{"formula": "Al7PAs5Sb", "sg": "R3m", "xc": "DFT-PBEsol", "remark": "without LO-TO splitting", "maximum zone-center phonon frequency (no LO-TO splitting) [cm^-1]": 431}
{"formula": "TiRuV2N4", "sg": "P3m1", "xc": "DFT-PBEsol", "remark": "without LO-TO splitting", "maximum zone-center phonon frequency (no LO-TO splitting) [cm^-1]": 670}
{"formula": "SnPb3Ge4", "sg": "P3m1", "xc": "DFT-PBEsol", "remark": "without LO-TO splitting", "maximum zone-center phonon frequency (no LO-TO splitting) [cm^-1]": 238}
{"formula": "Y3As2Bi", "sg": "P-3m1", "case": "(0001) biaxial strain, ε = -0.8%", "xc": "DFT-HSE06", "remark": "without LO-TO splitting", "maximum zone-center phonon frequency (no LO-TO splitting) [cm^-1]": 209}